At the r2SCAN level, Ca2CoOsO6 (space group I4/m) (remark: without LO-TO splitting) shows a highest Γ-point phonon frequency of 728 cm⁻¹.

According to MACE-MPA-0 (machine-learned potential), the potassium gold phosphide K5AuP2 (space group #166) (remark: without LO-TO splitting) has a highest Γ-point phonon frequency of 282 cm⁻¹.

At the PBEsol level, the cesium potassium palladium silicide CsKPdSi2 (space group #187) (remark: without LO-TO splitting) shows a highest Γ-point phonon frequency of 658 cm⁻¹.

At the PET-OMat-S (machine-learned potential) level, CsMnOSe (space group #129) (remark: not the ground state; without LO-TO splitting) shows a highest Γ-point phonon frequency of 276 cm⁻¹.

At the PBEsol level, the barium scandium niobium oxide Ba2ScNbO6 (space group #38) ((010) plane strained biaxially by -3%) (remark: without LO-TO splitting) shows a highest Γ-point phonon frequency of 816 cm⁻¹.

According to SevenNet-0 (machine-learned potential), MgZr3Ir2NiZn2 (space group #38) (remark: doubtful: it relaxed to a cell whose proportions differ from the given one's by over 8%; without LO-TO splitting) has a highest Γ-point phonon frequency of 271 cm⁻¹.

According to PBEsol, MgHfBi (space group P4/nmm) (remark: without LO-TO splitting) has a highest Γ-point phonon frequency of 230 cm⁻¹.

According to PET-OMat-S (machine-learned potential), the titanium chromium aluminum carbide TiCr2AlC2 (space group #194) (remark: without LO-TO splitting) has a highest Γ-point phonon frequency of 649 cm⁻¹.